{"formula": "CoSeI", "sg": "Pmmn", "xc": "r²SCAN+rVV10", "absorption of a small sphere in water (400 to 700 nm) [μm²/μm³]": 17, "absorption of a small sphere in water (700 to 1350 nm) [μm²/μm³]": 5.2}
{"formula": "LiSr2Si3", "sg": "Fddd", "xc": "r2SCAN meta-GGA", "absorption of a small sphere in water (400 to 700 nm) [μm²/μm³]": 11, "absorption of a small sphere in water (700 to 1350 nm) [μm²/μm³]": 5.1}
{"formula": "Sr2Rh3Sb2", "sg": "C2/m", "xc": "r2SCAN meta-GGA", "absorption of a small sphere in water (400 to 700 nm) [μm²/μm³]": 21, "absorption of a small sphere in water (700 to 1350 nm) [μm²/μm³]": 6.6}
{"formula": "Hf5Ru6In", "sg": "Immm", "xc": "r2SCAN meta-GGA", "absorption of a small sphere in water (400 to 700 nm) [μm²/μm³]": 9.4, "absorption of a small sphere in water (700 to 1350 nm) [μm²/μm³]": 3.9}
{"formula": "Mg5RhAu4", "sg": "P4/mmm", "xc": "r2SCAN meta-GGA", "absorption of a small sphere in water (400 to 700 nm) [μm²/μm³]": 14, "absorption of a small sphere in water (700 to 1350 nm) [μm²/μm³]": 2.4}
{"formula": "La2RhZn3Ge4", "sg": "P-4m2", "xc": "r2SCAN meta-GGA", "absorption of a small sphere in water (400 to 700 nm) [μm²/μm³]": 16, "absorption of a small sphere in water (700 to 1350 nm) [μm²/μm³]": 4.5}
{"formula": "Ca3Ni2P3", "sg": "Cmcm", "xc": "r2SCAN meta-GGA", "absorption of a small sphere in water (400 to 700 nm) [μm²/μm³]": 17, "absorption of a small sphere in water (700 to 1350 nm) [μm²/μm³]": 12}
{"formula": "Sc2RhPt", "sg": "P4/mmm", "xc": "r2SCAN meta-GGA", "absorption of a small sphere in water (400 to 700 nm) [μm²/μm³]": 27, "absorption of a small sphere in water (700 to 1350 nm) [μm²/μm³]": 5.5}